With r2SCAN+rVV10, we obtain for N2-for-S substitution in a suspended 2H-MoS2 monolayer (remark: the same atoms are lower as another defect; a lower bound, as the guest's own compounds aren't counted; not checked against measurements) a ΔE_f, neutral charge state, Mo-rich, N supplied by N2 gas of 1.77 eV and a ΔE_f, neutral charge state, S-rich, N supplied by N2 gas of 3.16 eV.
Calculations on Ga substitutional at the Se site of freestanding single-layer 2H-WSe2 with r2SCAN+rVV10 (remark: not checked against measurements) yield a formation enthalpy of the neutral defect relative to solid Ga and solid Se of 3.59 eV.
Calculations on Sb substitutional at the W site of freestanding single-layer 2H-WS2 with rev-vdW-DF2 (remark: a lower bound, as the guest's own compounds aren't counted; not checked against measurements) yield a neutral defect formation energy under W-rich conditions, with μ_Sb referenced to solid Sb of 5.74 eV and a neutral defect formation energy under S-rich conditions, with μ_Sb referenced to solid Sb of 3.25 eV.